First-principles data

Formula, Symmetry, System, Theory, Remark, Result, expt.
Ga3AlSe4, P63mc, "neutral Se vacancy (site 2 of 4), 48-atom cell, from the pure elements", HSE06+D3(BJ), doubtful: it includes the strain energy of another functional's geometry, formation energy 4.01 eV, -
ZnSnCSe, I212121, "As atom occupying a Se lattice site, 25% As", WC, -, N(E) within ~0.4 eV of E_F 0.246 states/eV per atom, -
Fe4Co3(0001), R-3m, 17.0 Å film, HSEsol, -, theoretical VBM–CBM gap 0.00 eV, -
SnSi3CGe3, Pmm2, "N atom occupying a C lattice site, 1 in 4", PET-MAD-S 1.6 (machine-learned potential), -, ΔE_sub -1.52 eV, -
tetragonal GeS2, I-42d, "neutral interstitial Xe atom, 30-atom cell", rMS-RPBEl, -, theoretical widest DOS gap near the Fermi level E_F 2.422 eV; theoretical electronic gap between occupied and empty levels 2.422 eV, undoped GeS2 (phase not stated): band gap = 3.4 eV
tetragonal BaTiO3, -, "Hf atom occupying a Ti lattice site, 1 in 8", HSE06, -, unit-cell parameter a 3.986 angstrom; c-axis length 4.089 angstrom; mean dopant–neighbour distance over the 6 closest atoms 2.076 angstrom; relative change in volume per atom 1.015 %, -
CdAs2, I4122, "Ni atom occupying a Cd lattice site, 1 in 8", LDA, doubtful: it includes the strain energy of another functional's geometry, ΔE_sub 1.18 eV, -
Ru2Si, Pnma, "Li atom occupying a Si lattice site, 1 in 8", r2SCAN, -, ΔE_sub 2.58 eV, -
LaAsS, Pnma, -, PET-OMat-S (machine-learned potential), -, atomic volume 24.0 Å³/atom, -
Sc4Pt2PdAg, R-3m, "neutral Pt antisite on the Pd site, 32-atom cell", r2SCAN, -, average outward movement of the atoms coordinating the defect site -0.013 angstrom; maximum host-atom displacement 0.037 angstrom, -
Hf3Ti2Ge3, P63/mcm, "Pb atom occupying a Ge lattice site, 1 in 12", r2SCAN, -, N(E) within ~0.4 eV of E_F 0.533 states/eV per atom, -
LaIr4Zn8, C2/m, "In atom occupying a Zn lattice site (next to 4 Ir and 6 Zn), 1 in 16", MS0, doubtful: it includes the strain energy of another functional's geometry, ΔE_sub 0.41 eV, -
TiPdGe, P31m, "Ru substituting for Pd, 1 in 9", HSE06, "doubtful: the average over energy may be far from the value at the Fermi level itself, and can even change the other way", N(E) within ~0.4 eV of E_F 0.388 states/eV per atom, -
MnCoP6, C2/m, "neutral P interstitial, 32-atom cell", r2SCAN, -, N(E) within ~0.4 eV of E_F 0.214 states/eV per atom; spin polarization around the Fermi energy -67.60 %; net spin magnetization integrated over the cell 4.847 μB; largest single-site spin moment (m_max) 2.498 μB, -
AgAu3Al4S2Te6, P1, -, PET-OMAD-S+D3(BJ) (machine-learned potential), -, E_f -0.25 eV/atom, -
Ti4CrAlN2(11-20), P-6m2, 4.4 Å film, LDA, -, theoretical VBM–CBM gap 0.00 eV, -
Al2InSi3C3N3, P31m, -, HSE06, -, orientationally averaged effective hole mass (harmonic average) 0.691 m_e; ΔE_mix vs. P3m1 AlSiCN and P3m1 InSiCN -15.72 meV atom⁻¹, -
Zn7S5Te2, P1, "Sb atom occupying a S lattice site (site 3 of 5), 1 in 10", r2SCAN+rVV10+SOC, doubtful: it includes the strain energy of another functional's geometry, ΔE_sub 3.04 eV, -
clinopyroxene MgGeO3, -, "Si atom occupying a Ge lattice site, 1 in 8", HSE06, -, ΔE_sub -3.43 eV, -
Ti3VO8, C222, -, PBEsol, -, magnetic moment 0.08 μ_B/atom, -
GeSiC, Cm, -, r2SCAN+D3(BJ)-ATM, -, N(E) within ~0.4 eV of E_F 0.097 states/eV per atom, -
2H-WSe2, P63/mmc, "C atom occupying a Se lattice site, 1 in 16", HSE06+D3(BJ), -, theoretical widest DOS gap near the Fermi level E_F 0.431 eV; theoretical electronic gap between occupied and empty levels 0.431 eV, "undoped WSe2 (2H, P63/mmc): band gap = 1.2 eV (bulk, indirect)"
PtPb3Bi, P42/mnm, -, HSE06, -, N(E) within ~0.4 eV of E_F 0.376 states/eV per atom, -
InGaAl3P5, R3m, -, LDA, doubtful: it includes the strain energy of another functional's geometry, E_f -0.46 eV/atom, -